DFT results

TaRh2Pd in P4/mmm was studied in DFT (r2SCAN), where its interband imaginary permittivity ε″ at 0.5 eV equals 19, its interband imaginary permittivity ε″ at 0.75 eV equals 33, its interband imaginary permittivity ε″ at 1 eV equals 26, its interband imaginary permittivity ε″ at 1.25 eV equals 32, its interband imaginary permittivity ε″ at 1.5 eV equals 31 and its interband imaginary permittivity ε″ at 2 eV equals 41.
hexagonal ZrIrIn in P-62m was studied in DFT (r2SCAN), where its reflectance at a wavelength of 450 nm equals 52 %, its reflectance at a wavelength of 550 nm equals 52 %, its reflectance at a wavelength of 633 nm equals 50 % and its reflectance at a wavelength of 650 nm equals 50 %.
tetragonal Sr₂Pt₄Sn₃Bi in P-4m2 was studied in DFT (r2SCAN), where its 5d-projected electron count per Pt site in the occupied bands equals 9.2, its band center ε_5d − EF of occupied Pt states equals -3.37 eV, its 5s-projected electron count per Sn site in the occupied bands equals 1.5, its band center ε_5s − EF of occupied Sn states equals -7.75 eV, its 5p-projected electron count per Sn site in the occupied bands equals 2.9 and its band center ε_5p − EF of occupied Sn states equals -3.35 eV.
Within DFT (r2SCAN), BaAuAl2 in Cmcm is found to have a CIELAB lightness L* of 73, an a* of 2, a CIELAB yellow-blue coordinate b* of 3 and a CIELAB chroma C* of 4.
Within DFT (r2SCAN), SnTcF6 in R-3 is found to have a mean atoms-in-molecules (AIM) basin volume for Sn of 20.0 Å^3, a mean atoms-in-molecules (AIM) basin volume for Tc of 10.6 Å^3 and a mean atoms-in-molecules (AIM) basin volume for F of 16.2 Å^3.
tetragonal K₂UO₄ (potassium monouranate) in I4/mmm was studied in r2SCAN + spin-orbit coupling, where its r2SCAN Eg w/ SOC equals 1.67 eV.
Within DFT (r2SCAN), monoclinic TiNiP in P2₁/m is found to have a mean atoms-in-molecules (AIM) basin volume for Ti of 9.5 Å^3, a mean atoms-in-molecules (AIM) basin volume for Ni of 11.3 Å^3 and a mean atoms-in-molecules (AIM) basin volume for P of 16.3 Å^3.
orthorhombic GdTe₃ (gadolinium tritelluride) in Cmcm was studied in r2SCAN+rVV10, where its average partial charge on gadolinium by Bader partitioning equals 1.70 e and its average partial charge on tellurium by Bader partitioning equals -0.57 e.